At the PBE0 level, N8 Sn5 Zr1 (R-3m) shows a theoretical smallest direct gap of 2.450 eV.
According to PET-OMat-S (machine-learned potential), ordered Mg<sub>0.25</sub>Hg<sub>0.75</sub>S<sub>0.25</sub>Te<sub>0.75</sub> (Amm2) has a shear modulus (Hill average) of 12.60 GPa, a Young's modulus (Hill average) of 33.85 GPa, a Poisson's ratio (Hill average) of 0.344, a longitudinal speed of sound in a polycrystal of 2.870 km/s, a transverse speed of sound in a polycrystal of 1.401 km/s and an elastic Debye temperature of 145.1 K.
At the PET-MAD-S 1.6 (machine-learned potential) level, LiNbO3-type MgTiO<sub>3</sub> (R3c) (biaxial ε<sub>∥</sub> = -1%, (0001) plane) shows an energy relative to the unstrained cell of 2.377 meV/atom and a mean in-plane stress, positive in tension of -3.834 GPa.
At the HSE06 level, In1 O3 Sc1 (P2/m) shows a formation energy of -2.41 eV/atom.
According to RS-DDH, Rb2TeCl4Br2 (I4/mmm) (-1.6% uniaxial strain along [110]) has a theoretical smallest direct gap of 4.216 eV.
According to r2SCAN, ordered Sr<sub>0.5</sub>Ca<sub>0.5</sub>Pt<sub>2</sub>Sb<sub>2</sub> (P4mm) (biaxial ε<sub>∥</sub> = +3%, (001) plane) has a lattice constant a of 4.821 Å, a lattice constant c of 10.13 Å, a density of 9.833 g/cm³, a mean distance to the nearest neighbour of 2.809 Å, a shortest distance from Sb to its first shell of neighbours of 2.604 Å and a longest distance from Sb to its first shell of neighbours of 2.726 Å.
At the PBEsol+DMFT level, Co2 Fe1 Si1 (Fm-3m) ([111] axis strained uniaxially by -1.5%) shows a largest lasting moment of a d shell in the paramagnet of 2.465 μB and a largest instantaneous moment of a d shell of 2.683 μB.
According to r²SCAN-L, Al2 Ga1 Se3 (C2/m) (in the unit cell of GaAl<sub>2</sub>Te<sub>3</sub>) has a hole mass (harmonic mean over directions) of 1.568 m_e.